Calculated properties

Formula & System & Theory & Remark & Lattice thermal conductivity at 200 K [W/(m K)] & Lattice thermal conductivity at 400 K [W/(m K)] & Lattice thermal conductivity at 600 K [W/(m K)] \\
\hline
3C-SiC & Mo$_{Si}$ center, neutral defect with 2 unpaired electrons, concentration 1 × 10²⁰ cm⁻³ & r2SCAN + T-matrix and Boltzmann transport & this method missed its lab check; leaves out scattering by the defect's spin or reorientation; may not be converged in the phonon mesh & 298 & 176 & 126 \\